First-principles data

Compound, System, Functional, Remark, ΔE_ads relative to the clean surface (positive = weaker adsorption) [eV]
N2H4 adsorbed on the Rh(111) surface with 1.9 preadsorbed Cp ligands per nm², in-plane cell area 1.57 nm², r²SCAN+rVV10//rev-vdW-DF2, the same calculation in rev-vdW-DF2 missed its lab check on clean surfaces; the slab's lower magnetic state isn't used; the clean surface's cell may differ in width, 0.40
SiH3 adsorbed on Si-terminated tetragonal WSi2(112) precovered with 14.5 O per nm², 1.24 nm² cell, RPBE//rev-vdW-DF2, the same calculation in rev-vdW-DF2 missed its lab check on clean surfaces; the surface itself rearranges; an adsorbed state may be short-lived; the layer has a lower arrangement that the search missed; may include a further rebuilding of the surface, 1.20
SiH3SiH2 on Ni-terminated δ-Ni2Si(100) (b < a < c setting) with 13.4 Si nm⁻² preadsorbed, supercell area of 1.05 nm², r²SCAN+rVV10//rev-vdW-DF2, the same calculation in rev-vdW-DF2 missed its lab check on clean surfaces; the surface itself rearranges; a bond is so stretched that an adsorbate may be little more than its pieces; the clean surface was searched harder than the layer, 1.83
atomic H adsorbed on Al-terminated θ-CuAl2(001) precovered with 13.7 H per nm², supercell area of 1.83 nm², rev-vdW-DF2, this method missed its lab check on clean surfaces; the surface itself rearranges; may include a further rebuilding of the surface; the clean surface's cell may differ in width, 0.02
IrCl(CO)3 adsorbed on Ir(111) with an Cl precoverage of 6.8 nm⁻², supercell area of 1.03 nm², RPBE//rev-vdW-DF2, the same calculation in rev-vdW-DF2 missed its lab check on clean surfaces; it may split as it lands, 2.24
SiH2I2 adsorbed on Ni/Si-terminated NiSi(111) precovered with 2.6 PF3 per nm², 1.16 nm² cell, r²SCAN+rVV10//rev-vdW-DF2, the same calculation in rev-vdW-DF2 missed its lab check on clean surfaces; it may split as it lands; an adsorbed state may be short-lived, 0.22
"N(CH3)2-precovered (3.7 nm⁻²), Si-terminated Mo3Si(110) with adsorbed MoI4", supercell area of 1.35 nm², optB88-vdW//rev-vdW-DF2, "the same calculation in rev-vdW-DF2 missed its lab check on clean surfaces; the layer rearranges into a higher form than its reference, and a lower one may exist; it may split as it lands; the search may have missed a lower arrangement of the layer", 2.35
SiH3Cl* on Si-terminated C54-TiSi2(111) precovered by Br* at 8.8 nm⁻², supercell area of 1.36 nm², rev-vdW-DF2, this method missed its lab check on clean surfaces; the surface itself rearranges; the layer rearranges into a lower form than its reference; a pose with a barely broken bond is lower; an adsorbed state may be short-lived; the search may have missed a lower arrangement of the layer; may include a further rebuilding of the surface; the layer is metastable, -0.03
Mo((CH3)3CN)2(N(CH3)2)2 adsorbed on Mo(110) precovered with 5.7 CH3 per nm², supercell area of 1.75 nm², optB88-vdW//rev-vdW-DF2, the same calculation in rev-vdW-DF2 missed its lab check on clean surfaces; it binds differently on the clean surface, 3.56
AlCl3* on Al–Ni-terminated NiAl(110) with 3.7 preadsorbed Cp groups per nm², supercell area of 1.64 nm², RPBE//rev-vdW-DF2, the same calculation in rev-vdW-DF2 missed its lab check on clean surfaces; an adsorbed state may be short-lived; the clean surface's cell may differ in width; it binds differently on the clean surface, 0.35
"CH3CHOH(ads) on Ru(0001) at a preadsorbed 1,5-COD coverage of 1.3 nm⁻²", "1.59 nm² cell, cod: 1,5-cyclooctadiene", rev-vdW-DF2, this method missed its lab check on clean surfaces; the clean surface's cell may differ in width, 0.21
SiH3SiH2 adsorbed on Si-terminated CoSi2(111) precovered with 9.0 Cl per nm², 1.12 nm² cell, RPBE//rev-vdW-DF2, "the same calculation in rev-vdW-DF2 missed its lab check on clean surfaces; the layer rearranges into a higher form than its reference, and a lower one may exist; an adsorbed state may be short-lived; a bond is so stretched that an adsorbate may be little more than its pieces; may include a further rebuilding of the surface; the clean surface was searched harder than the layer", 2.91
"PF3 adsorbate on RhSi(011) in the MnP structure type (axis setting b < a < c), Si-terminated and precovered with 15.2 Si atoms per nm²", supercell area of 1.58 nm², optB88-vdW//rev-vdW-DF2, the same calculation in rev-vdW-DF2 missed its lab check on clean surfaces; it binds differently on the clean surface, 0.78